Calculations on InN (#186) (hexagonal wurtzite, shear plane (0001), shear direction [1-100], cell otherwise free to deform) with r²SCAN yield a separation of the indium–nitrogen neighbours most extended by the load when sheared to 35% strain of 2.262 Å, a separation of the indium–nitrogen neighbours most extended by the load when sheared to 36.8% strain of 2.280 Å and a separation of the indium–nitrogen neighbours most extended by the load when sheared to 38.5% strain of 2.319 Å.